Computed values

compound, symmetry, system, functional, result
intermetallic IrAl₃, P6₃/mmc, "under biaxial strain of -4.5% in the (0001) plane, other dimensions fixed", WC, average DOS within approximately ±0.2 eV of the Fermi level 0.233 states/eV per atom
CsCl-type LiAg, -, -, PBE, average DOS within approximately ±0.2 eV of the Fermi level 0.291 states/eV per atom; G_VRH 13.85 GPa; Young's modulus (Voigt–Reuss–Hill average) 37.41 GPa; elastic stiffness coefficient c11 47.04 GPa; elastic stiffness coefficient c12 39.07 GPa; elastic stiffness coefficient c44 29.69 GPa
intermetallic LiRhIn₂, Fm3̄m, -, LDA, average DOS within approximately ±0.2 eV of the Fermi level 0.355 states/eV per atom; average v_F 9.247 10⁵ m/s
LiAl, Fd-3m, on the lattice of LiZn, r2SCAN, average DOS within approximately ±0.2 eV of the Fermi level 0.129 states/eV per atom; G_VRH 53.59 GPa; Young's modulus (Voigt–Reuss–Hill average) 130.9 GPa; elastic stiffness coefficient c11 115.5 GPa; elastic stiffness coefficient c12 59.65 GPa; elastic stiffness coefficient c44 82.78 GPa
intermetallic AgAl₃, Pm3̄m, -, PBE, average DOS within approximately ±0.2 eV of the Fermi level 0.347 states/eV per atom; average v_F 12.96 10⁵ m/s
intermetallic PtAg, I4₁/amd, -, r2SCAN, average DOS within approximately ±0.2 eV of the Fermi level 0.638 states/eV per atom; average v_F 3.385 10⁵ m/s; unscreened plasma energy averaged over polarisation directions 4.223 eV; basal-plane Drude plasma energy ħω_p 4.158 eV; free-carrier plasma energy in the c direction 4.351 eV; ρ_0λ averaged over transport directions 14.91 10⁻¹⁶ Ω m²
NaCl-type HfC, -, "under biaxial strain of +2% in the (001) plane, other dimensions fixed", PBEsol, average DOS within approximately ±0.2 eV of the Fermi level 0.146 states/eV per atom; unscreened plasma energy averaged over polarisation directions 3.480 eV; basal-plane Drude plasma energy ħω_p 3.500 eV; free-carrier plasma energy in the c direction 3.441 eV; ρ_0λ averaged over transport directions 28.26 10⁻¹⁶ Ω m²; ab-plane ρ × λ 27.96 10⁻¹⁶ Ω m²
rock-salt ScP, Fm-3m, -, PBEsol, average DOS within approximately ±0.2 eV of the Fermi level 0.131 states/eV per atom; G_VRH 67.26 GPa; Young's modulus (Voigt–Reuss–Hill average) 166.1 GPa; elastic stiffness coefficient c11 241.7 GPa; elastic stiffness coefficient c12 35.92 GPa; elastic stiffness coefficient c44 50.27 GPa
PtSnO₂ (platinum tin oxide), R3̄m, keeping the PtCoO₂ lattice, PBEsol, average DOS within approximately ±0.2 eV of the Fermi level 0.317 states/eV per atom; unscreened plasma energy averaged over polarisation directions 5.535 eV; basal-plane Drude plasma energy ħω_p 6.101 eV; free-carrier plasma energy in the c direction 4.182 eV; ρ_0λ averaged over transport directions 10.82 10⁻¹⁶ Ω m²; ab-plane ρ × λ 9.360 10⁻¹⁶ Ω m²
hcp Mg, P63/mmc, -, PBE, average DOS within approximately ±0.2 eV of the Fermi level 0.377 states/eV per atom; average v_F 9.953 10⁵ m/s; unscreened plasma energy averaged over polarisation directions 7.813 eV; basal-plane Drude plasma energy ħω_p 7.577 eV; free-carrier plasma energy in the c direction 8.265 eV; ρ_0λ averaged over transport directions 9.454 10⁻¹⁶ Ω m²
Ru2RhAg, P3m1, -, r2SCAN, average DOS within approximately ±0.2 eV of the Fermi level 0.997 states/eV per atom; average v_F 4.327 10⁵ m/s; G_VRH 96.62 GPa; Young's modulus (Voigt–Reuss–Hill average) 253.5 GPa; elastic stiffness coefficient c11 443.8 GPa; elastic stiffness coefficient c12 178.3 GPa
ordered Ta₀.₅Nb₀.₅N, P4/mmm, -, vdW-DF-cx, average DOS within approximately ±0.2 eV of the Fermi level 0.473 states/eV per atom